Simulation summary

| formula | space group | case | functional | remark | result |
|---|---|---|---|---|---|
| ilmenite-type LiNbO3 | R-3 | rhenium replacing niobium (ReNb), substituted fraction x = 1/8 | HSE | doubtful: it includes the strain energy of another functional's geometry | substitution energy 5.88 eV |
| Fe4Co | Fmmm | (010) surface, 4.0 Å film | optB88-vdW | doubtful | spin polarisation near the Fermi level -44.59 % |
| Pt3SeS5 | Cm | atomically thin sheet, 2-layer | rVV10 | doubtful | ionization potential 5.52 eV |
| VOF | P41212 | (100) surface, 9.2 Å film | HSE | - | theoretical band gap 2.37 eV |
| LiCu2SbSe4 | I-42m | magnesium replacing antimony (MgSb), substituted fraction x = 1/4 | r2SCAN+SOC | doubtful: it includes the strain energy of another functional's geometry | substitution energy -1.02 eV |
| BiTe2Br4 | P-1 | antimony replacing tellurium (SbTe) (site 2 of 2), substituted fraction x = 1/8 | rVV10 | - | theoretical widest gap near the Fermi level 0.349 eV; theoretical gap between filled and empty levels 0.193 eV |
| Li7AuN2 | Cmmm | silicon replacing nitrogen (SiN), substituted fraction x = 1/12 | r²SCAN | - | net spin moment of the cell 0.924 μB; largest spin moment on one atom 0.100 μB |
| Y3Fe4Ga4 | I-43m | (0 0 1)-oriented surface, 3.6-Å-thick slab | r²SCAN | - | net magnetic moment 0.78 μB per atom |